Relaxed structures from a DFT study of Si on As's site next to a vacancy of As in GaAs (F-43m)

They can include metastable forms, forms that only their symmetry keeps from distorting, and reference structures, such as a clean host or a free molecule. Many lattices were held, and may come from another functional. Learned potentials proposed many of the starting structures, and made any amorphous part.

A supercell with the defect (106 As, 108 Ga and 1 Si atoms, charge +1, net moment 1 μB), relaxed in HSE06:
215
Lattice="0 0 -17.0037 17.0042 0 0 0 -17.0043 0" pbc="T T T"
Ga 5.67 -17.001 -17.001
Ga 2.835 -14.167 -16.995
Ga 8.505 -14.172 -17
Ga 14.169 -14.171 -17.002
Ga -0.001 -11.34 -17.001
Ga 5.675 -11.343 -16.992
Ga 11.336 -11.338 -17.001
Ga 2.851 -8.527 -16.976
Ga 8.507 -8.506 -16.996
Ga 14.166 -8.501 -17
Ga 5.693 -5.68 -16.982
Ga 11.335 -5.666 -16.996
Ga 16.991 -5.647 -16.975
Ga 2.816 -2.82 -16.978
Ga 11.337 0.002 -17.001
As 1.418 -15.593 -15.592
As 7.086 -15.587 -15.585
As 12.752 -15.586 -15.587
As 4.253 -12.754 -15.581
As 9.919 -12.753 -15.585
As 15.586 -12.754 -15.587
As 1.411 -9.926 -15.578
As 7.087 -9.919 -15.582
As 12.753 -9.919 -15.587
As 4.253 -7.083 -15.579
As 9.92 -7.084 -15.583
As 15.583 -7.086 -15.583
As 12.757 -4.25 -15.593
As 1.418 -4.25 -15.572
As 7.092 -4.243 -15.579
As 4.254 -1.414 -15.583
As 9.92 -1.416 -15.586
As 15.589 -1.418 -15.588
Ga 2.834 -17.001 -14.166
Ga 14.168 -17.002 -14.17
Ga -0.001 -14.174 -14.173
Ga 5.671 -14.17 -14.167
Ga 11.335 -14.17 -14.168
Ga 2.839 -11.34 -14.165
Ga 8.504 -11.338 -14.166
Ga 14.168 -11.337 -14.169
Ga 0 -8.5 -14.165
Ga 5.675 -8.505 -14.16
Ga 11.335 -8.504 -14.167
Ga 2.839 -5.667 -14.155
Ga 8.504 -5.671 -14.162
Ga 14.164 -5.666 -14.169
Ga 5.667 -2.834 -14.161
Ga 11.337 -2.834 -14.17
Ga 17.001 -2.828 -14.161
Ga 8.502 -0.001 -14.166
As 4.252 -15.583 -12.753
As 9.918 -15.587 -12.753
As 15.585 -15.587 -12.755
As 1.414 -12.754 -12.756
As 7.087 -12.752 -12.751
As 12.751 -12.752 -12.753
As 4.251 -9.922 -12.754
As 9.918 -9.918 -12.751
As 15.585 -9.918 -12.754
As 1.416 -7.087 -12.752
As 12.75 -7.083 -12.753
As 9.916 -4.246 -12.751
As 15.579 -4.249 -12.758
As 1.418 -1.414 -12.752
As 7.084 -1.415 -12.751
As 12.751 -1.414 -12.755
As 7.082 -7.081 -12.746
As 4.253 -4.25 -12.745
Ga -0.001 -17.002 -11.34
Ga 5.666 -17.002 -11.334
Ga 2.837 -14.165 -11.339
Ga 8.502 -14.17 -11.335
Ga 14.167 -14.171 -11.338
Ga 5.671 -11.335 -11.334
Ga 11.333 -11.337 -11.337
Ga 17 -11.338 -11.339
Ga 2.839 -8.503 -11.338
Ga 8.501 -8.502 -11.334
Ga 14.164 -8.505 -11.339
Ga 5.668 -5.667 -11.319
Ga 11.329 -5.671 -11.338
Ga 16.997 -5.666 -11.348
Ga 2.839 -2.824 -11.332
Ga 8.492 -2.838 -11.327
Ga 14.17 -2.83 -11.339
Ga 11.333 -0.001 -11.336
As 1.412 -15.578 -9.927
As 7.085 -15.585 -9.92
As 12.751 -15.587 -9.921
As 9.918 -12.752 -9.919
As 15.583 -12.752 -9.922
As 4.251 -12.749 -9.918
As 1.419 -9.922 -9.924
As 7.082 -9.915 -9.916
As 12.749 -9.918 -9.921
As 4.236 -7.088 -9.92
As 9.913 -7.08 -9.917
As 15.585 -7.084 -9.925
As 1.417 -4.263 -9.942
As 7.068 -4.236 -9.902
As 12.745 -4.242 -9.926
As 4.261 -1.416 -9.916
As 9.915 -1.415 -9.92
As 15.585 -1.414 -9.92
Ga 2.845 -16.988 -8.527
Ga 8.501 -17.001 -8.5
Ga 14.167 -17.001 -8.504
Ga 5.671 -14.167 -8.505
Ga 11.334 -14.169 -8.504
Ga 17.002 -14.166 -8.507
Ga 2.835 -11.335 -8.501
Ga 8.501 -11.334 -8.504
Ga 14.16 -11.341 -8.508
Ga 5.669 -8.486 -8.503
Ga 11.329 -8.503 -8.507
Ga 16.987 -8.522 -8.514
Ga 8.486 -5.667 -8.502
Ga 14.149 -5.677 -8.524
Ga 2.866 -5.617 -8.502
Ga 0.031 -2.829 -8.539
Ga 11.326 -2.833 -8.502
Ga 5.615 -2.86 -8.445
As 4.252 -15.584 -7.086
As 9.92 -15.582 -7.086
As 15.577 -15.575 -7.09
As 1.417 -12.754 -7.089
As 12.748 -12.753 -7.087
As 7.085 -12.749 -7.085
As 4.252 -9.912 -7.087
As 9.92 -9.921 -7.085
As 15.579 -9.928 -7.086
As 1.447 -7.098 -7.11
As 7.085 -7.086 -7.071
As 12.747 -7.081 -7.086
Si 4.245 -4.309 -7.081
As 9.911 -4.249 -7.088
As 15.567 -4.203 -7.109
As 1.387 -1.381 -7.089
As 7.083 -1.415 -7.095
As 12.746 -1.411 -7.091
Ga 16.779 -5.881 -5.887
Ga 3.067 -2.655 -5.903
Ga 5.692 -16.989 -5.678
Ga 11.333 -16.999 -5.668
Ga 16.991 -16.97 -5.663
Ga 2.838 -14.165 -5.672
Ga 8.506 -14.165 -5.67
Ga 14.162 -14.167 -5.669
Ga 16.995 -11.352 -5.675
Ga 5.667 -11.335 -5.669
Ga 11.332 -11.339 -5.672
Ga 2.82 -8.531 -5.655
Ga 8.505 -8.502 -5.673
Ga 14.146 -8.523 -5.682
Ga 11.322 -5.666 -5.673
Ga 5.67 -5.614 -5.701
Ga 8.501 -2.822 -5.673
Ga 14.144 -2.818 -5.654
As 1.416 -15.572 -4.251
As 12.758 -15.593 -4.252
As 4.254 -12.754 -4.251
As 1.417 -9.949 -4.251
As 7.092 -9.924 -4.254
As 4.286 -7.107 -4.284
As 9.918 -7.086 -4.251
As 7.111 -4.262 -4.251
As 12.74 -4.249 -4.253
As 9.919 -1.414 -4.252
As 15.599 -1.422 -4.266
As 7.092 -15.578 -4.245
As 9.923 -12.754 -4.248
As 15.581 -12.756 -4.25
As 12.746 -9.925 -4.244
As 15.563 -7.103 -4.21
As 4.253 -1.381 -4.222
Ga 0.013 -2.845 -2.858
Ga 5.706 -2.829 -2.867
Ga 2.827 -16.971 -2.821
Ga 8.507 -17.002 -2.833
Ga 5.672 -14.166 -2.831
Ga 11.34 -14.174 -2.833
Ga 17.002 -14.164 -2.831
Ga 2.842 -11.352 -2.824
Ga 8.506 -11.34 -2.829
Ga 14.169 -11.34 -2.833
Ga 0.01 -8.544 -2.844
Ga 5.687 -8.528 -2.815
Ga 11.331 -8.501 -2.833
Ga 8.515 -5.666 -2.827
Ga 14.14 -5.649 -2.82
Ga 11.329 -2.828 -2.83
Ga 14.173 -0.002 -2.826
Ga 3.077 -5.908 -2.591
As 4.255 -15.576 -1.408
As 9.921 -15.587 -1.416
As 15.589 -15.587 -1.419
As 1.416 -12.756 -1.411
As 7.088 -12.753 -1.413
As 12.753 -12.755 -1.415
As 4.254 -9.93 -1.409
As 9.92 -9.92 -1.415
As 15.583 -9.921 -1.413
As 1.378 -7.107 -1.388
As 7.092 -7.086 -1.415
As 12.747 -7.087 -1.412
As 15.601 -4.256 -1.433
As 4.277 -4.205 -1.396
As 9.924 -4.249 -1.41
As 1.427 -1.428 -1.436
As 7.085 -1.414 -1.416
As 12.754 -1.417 -1.419
Ga 8.506 -2.831 0
Ga 14.174 -2.825 -0.003
Ga 16.998 -0.005 -0.005
